With DFT-PBEsol, we obtain for NiAgF2(11-20) in R-3m (8.7 Å film) an electron work function of 4.38 eV.

With DFT-HSE06, we obtain for a (100) film of La3GeN (about 10 Å thick (on the ordered crystal's own axes), with Gd for the outermost La) an electron work function of 2.35 eV.

With DFT-PBEsol, we obtain for the (110) surface of ZrFeRhGa in F-43m (8.6 Å film) an electron work function of 4.29 eV.

With DFT-r2SCAN, we obtain for a (100) film of Mo2CoB2 (about 11 Å thick, with Fe for the outermost Co) (remark: doubtful) an electron work function of 4.49 eV.

Calculations on Cu3Al4(11-20) in R-3m (5.6 Å film) with DFT-HSE06 yield an electron work function of 4.24 eV.

With rVV10, we obtain for a sheet of PdCo2Ta4Se12 in C2/m (1 layer) (remark: doubtful) an electron work function of 5.27 eV.

Calculations on a (100) film of Ba6CaMg (about 10 Å thick ({110} on the underlying tetragonal axes), with Li for the outermost Ca) with DFT-HSE06 (remark: doubtful: this k-mesh is coarse for a metal) yield an electron work function of 2.34 eV.

Calculations on the (110) surface of Pd2InAl in P4/mmm (13.0 Å film) with DFT-HSE06 (remark: doubtful) yield an electron work function of 4.65 eV.

Calculations on the (001) surface of CaNbO3 in Pnma (10.9 Å film) with r2SCAN+D3(BJ) yield an electron work function of 2.81 eV.

With DFT-r2SCAN, we obtain for Y2SiSe(001) in I41/amd (8.6 Å film) an electron work function of 3.61 eV.

Calculations on Ag2Al(100) in C2/m (19.8 Å film) with DFT-PBEsol yield an electron work function of 4.35 eV.

With DFT-PBEsol, we obtain for Zr2VN3(010) in Immm (6.7 Å film) an electron work function of 2.67 eV.